AgAu (010) (Pmmn), 12.1 Å film
functional: PBE+D3(BJ)
DOS near EF (about ±0.2 eV): 0.320 states/eV per atom

MoTiGe2 (010) (P-6m2), 9.1 Å film
functional: r2SCAN meta-GGA
DOS near EF (about ±0.2 eV): 0.804 states/eV per atom

Hf4N3 (100) (I4/mmm), 9.1 Å film
functional: DFT (PBE)
DOS near EF (about ±0.2 eV): 0.603 states/eV per atom

Ag (111) (Fm-3m), 11.7 Å film
functional: SCC-DFTB (tight binding)
DOS near EF (about ±0.2 eV): 0.356 states/eV per atom